We ran PBE+D3(BJ) on a neutral gallium vacancy defect (next to 1 Ga and 3 Se) in InGa$_{3}$TeSe$_{3}$ [P3m1] (-0.75% biaxial strain in the (0001) plane of the ordered structure, 32-atom supercell) and found that its average outward breathing displacement of the defect's nearest neighbours is -0.643 Å and its maximum displacement of a host atom from its unrelaxed position is 2.292 Å.
We ran LDA on a neutral indium vacancy defect (site 3 of 3) in InGaAs$_{2}$ [P3m1] (36-atom cell, μ$_{i}$ = μ$_{i}$(pure element)) (remark: doubtful: it includes the strain energy of another functional's geometry) and found that its E$_{f}$ is 3.21 eV.
When a (010) slab of TaNbO$_{5}$ [Cm] (film 9.6 angstroms in thickness) is calculated with PBE0@PBE, the calculated E$_{gap}$ is 4.80 eV.
We ran r²SCAN on a neutral As-on-Sb antisite in SrAg4AsSb [R3m] (28-atom cell) and found that its DOS within ~0.4 eV of E$_{F}$ is 0.111 states/eV per atom.
When Cd2Hg6SeSTe6 [R3m] is calculated with PET-MAD-S 1.6 (machine-learned potential), the elastic-constant Debye temperature T$_{D}$ is 133.1 K.
We ran PBE+D3(BJ) on a neutral selenium vacancy defect (site 5 of 5) in Pt$_{3}$TeSe$_{5}$ [P3m1] (36-atom cell, μ$_{i}$ = μ$_{i}$(pure element)) and found that its E$_{f}$ is 2.19 eV.
We ran rSCAN on Pd$_{2}$Pt$_{2}$SiGe$_{3}$ [I4mm] (remark: doubtful: it includes the strain energy of another functional's geometry) and found that its formation energy per atom is -0.38 eV atom⁻¹.
When ScAlO$_{3}$ [R3c] is calculated with GGA-PBE, the harmonic average of the effective mass of holes over crystal directions is 1.138 m₀.
When a neutral hydrogen vacancy defect (2-fold site) in K$_{2}$PdH$_{4}$ [I4/mmm] (periodic cell with 35 atoms) is calculated with GGA-PBE, the DOS within ~0.4 eV of E$_{F}$ is 0.191 states/eV per atom.
When NiCuAl$_{3}$ [P3m1] is calculated with PET-OMat-S (machine-learned potential), the volume per atom is 14.2 Å^3/atom.
When Ti2SiGeN4O2 [P1] is calculated with GGA-PBEsol, the elastic-constant Debye temperature T$_{D}$ is 486.4 K.
We ran r²SCAN on ZrOsP [P31m] and found that its lattice constant a is 6.423 Å and its lattice parameter c is 3.869 Å.
When Ru$_{4}$CuAg$_{3}$ [R-3m] is calculated with GGA-PBE, the formation energy per atom is 0.51 eV atom⁻¹.
When the (100) surface of Cs3BrI2 [Cmmm] (6.3 Å film) is calculated with PW91, the EA is 1.58 eV.
We ran PW91 on MgZnHf4N6I2 [I4/mmm] and found that its formation energy per atom is -1.34 eV atom⁻¹.
When a (010) slab of Ga$_{3}$AlAs$_{3}$Sb [Cm] (film 8.2 angstroms in thickness) is calculated with rSCAN (remark: doubtful: it includes the strain energy of another functional's geometry), the E$_{surf}$ is 0.66 J/m^2.